Simulation summary

Crystal	Space group	Case	Functional	Remark	Mass-weighted displacement ΔQ between the charge states (-2/-3) [amu^½ Å]	Largest displacement of an atom between the charge states (-2/-3) [Å]
monoclinic HfO2	P21/c	osmium-on-hafnium substitution (Os_Hf), total magnetic moment 0 μB for q = -2 and 1 μB for q = -3	HISS	one charge is never the lowest (negative U)	17.52	1.21